DFT results

Formula & System & Method & Remark & Lowest unoccupied level of the slab (after the step, with any gaseous product gone, relative to vacuum) [eV] \\
\hline
Ge(111) with a monolayer of H (one on each outermost Ge atom) & etch step (*Ge)GeHF2 + HF(g) + H2O(g) → *GeH + GeHF3(g) + H2O(g) (HF breaking the last Ge-Ge back bond, with H2O as the proton's relay), supercell cross-section 1.25 nm² & HSE06-D3(BJ)//r²SCAN+rVV10 & its k-points omit Γ, so the gap may be too wide & -3.05 \\
otherwise hydrogen-terminated 4H-SiC(11$\bar{2}$0) surface & reaction SiH2Cl* + H* → SiH2* + HCl(g) (elimination from an adsorbed fragment; the group's Cl leaves with the other site's H) at two bonded surface atoms (Si-SiH2Cl and C-H), slab area 1.07 nm² per cell & r²SCAN+rVV10 & its k-points omit Γ, so the gap may be too wide; the reference surface relaxed to a lower form & -1.92 \\
hydroxylated α-Al$_2$O$_3$(0001), with 15.3 bridging OH per nm² & reaction O-H* + B(OEt)3 → O-B(OEt)2* + EtOH (first ligand exchange), slab area 1.37 nm² per cell & HSE06-D3(BJ)//r²SCAN+rVV10 & - & -0.56 \\
α-cristobalite SiO2(101) with 4.9 single silanols per nm² & reaction Zr-O-H* + Sn(NMe2)4 → Zr-O-Sn(NMe2)3* + HNMe2 (next cycle's ligand exchange; following O-H* + ZrCl4 → O-ZrCl3* + HCl and then O-ZrCl3* + H2O → O-ZrCl2(OH)* + HCl and then O-ZrCl2(OH)* + H2O → O-ZrCl(OH)2* + HCl and then O-ZrCl(OH)2* + H2O → O-Zr(OH)3* + HCl; the grafted Zr is bonded to one O and one OH of the surface), 1.63 nm² cell & HSE06-D3(BJ)//r²SCAN+rVV10 & - & -1.41 \\
β-Si3N4(0001) with 6.0 NH2 and 6.0 NH per nm² & reaction N-H* + BEt3 → N-BEt2* + C2H6 (first ligand exchange), 1.50 nm² cell & HSE06-D3(BJ)//r²SCAN+rVV10 & - & -0.87 \\
Si$_{0.5}$Ge$_{0.5}$(100) fully covered by OH–Si–Ge–H dimers, with the adsorbates on alternating sides of the row & etch step (*GeH)(*Si)2Si(OH) + HCl(g) → (*GeH)(*Si)2SiCl + H2O(g) (HCl replacing OH), Si site, nearest neighbors before the step: O 1.66 Å, Si 2.35 Å, Si 2.36 Å, Ge 2.47 Å, bond broken: 1.66 Å, cell area: 1.22 nm² & HSE06-D3(BJ)//r²SCAN+rVV10 & its k-points omit Γ, so the gap may be too wide; one random arrangement of the alloy & -3.28 \\